Computed values

Within DFT-r2SCAN, rhombohedral Ba4Ti3SiO12 (No. 166) is found to have a magnetic moment per atom of 0.00 μB/atom.
Within r2SCAN+rVV10, MnRh2Se4 (C2/m) is found to have a magnetic moment per atom of 0.00 μB/atom.
Within r2SCAN+rVV10, rhombohedral CaPtO3 (No. 148) is found to have a theoretical energy band gap of 2.10 eV.
trigonal FeOsO4 (No. 149) was studied in r2SCAN+U, where its largest local moment equals 3.92 μ_B, its magnetisation μ_0M equals 0.75 T, its modulus of the electron spin polarization P(E_F) equals 100 % and its energy of the lowest non-ferromagnetic order relative to the ferromagnetic state equals 9 meV per magnetic atom.
Within DFT-PBEsol, tetragonal MgRe4Si2 (No. 136) is found to have a cell volume per atom of 15.3 Å3/atom.
Within DFT-r2SCAN, orthorhombic MgCdSe2 (No. 33) is found to have a cell volume per atom of 27.5 Å3/atom.
rhombohedral RaPbCl6 (No. 148) was studied in r2SCAN+rVV10, where its cell volume per atom equals 27.1 Å3/atom.
tetragonal LiPt2Zn (No. 123) was studied in DFT-r2SCAN, where its compression modulus equals 153 GPa.
Within r2SCAN+U+rVV10, trigonal MnHfBr6 (No. 163) is found to have a theoretical energy band gap of 3.12 eV.
rhombohedral LiMnFeF6 (No. 146) was studied in r2SCAN+U, where its largest local moment equals 4.22 μ_B, its magnetisation μ_0M equals 0.00 T and its energy of the lowest non-ferromagnetic order relative to the ferromagnetic state equals -91 meV per magnetic atom.
Within DFT-r2SCAN, rhombohedral LuZrH3 (No. 166) is found to have a cell volume per atom of 11.5 Å3/atom.
Within DFT-r2SCAN, tetragonal Mg4ReN5 (No. 82) is found to have a cell volume per atom of 13.0 Å3/atom.
Within DFT-r2SCAN, tetragonal LaCrOS (No. 129) is found to have a ρ_calc of 5.59 g/cm3, an energy relative to the most stable decomposition products of 78 meV per atom and a cohesive energy E_c of 5.62 eV atom⁻¹.
orthorhombic KNaMnO2 (No. 66) was studied in PBEsol+DMFT at 600 K, where its magnetic-ion share of the DOS at whichever edge of that gap has the smaller share equals 0.0 %.
Within DFT-r2SCAN, orthorhombic Mn3Co4SiC (No. 47) is found to have a magnetic moment per atom of 1.46 μB/atom.
BeHCl (P21/c) was studied in DFT-HSE06, where its theoretical minimum direct energy gap equals 6.79 eV.